C (space group Fd-3m), Ge on C's site next to interstitial H, net spin 1 μB at charge 0 and 0 μB at charge -1, in a metastable form at charge 0 by DD-r2SCAN (remark: the pair isn't bound at some charges) => ΔQ in the one-dimensional configuration coordinate diagram (0/-1) 0.44 amu^½ Å, largest shift in atomic position between the relaxed 0 and -1 charge states 0.07 Å
interstitial N near the a-Al2O3/a-InGaZnO4 interface, 1.1 Å into the amorphous InGaZnO4 from interface 1, bonded to 1 Ga + 2 O at charge +3, bonded to 1 Al + 1 Ga + 1 O + 1 Zn at charge -1 by HSE06 (remark: one site in one model; a metastable level; the glass itself may hold the carrier; not converged with the cell's size; this method missed its lab check; includes rebonding) => ΔQ = (Σ m_i ΔR_i²)^½ between charge states +3 and +2 22.2 amu^½ Å